amorphous In2O3, In atom (bonded to 5 O; 3.48 Å from the defect) at an O vacancy (charge +2; the missing O was bonded to 3 In; nearest metals In at 2.1 Å, In at 2.1 Å, In at 2.3 Å, In at 3.5 Å and In at 3.6 Å) by r²SCAN (remark: such values missed their lab check, which had only other elements; a learned potential made the glass; includes a lasting rearrangement of the glass) => ¹¹⁵In nuclear quadrupole coupling constant (C_Q) 308 MHz, EFG tensor asymmetry 0.20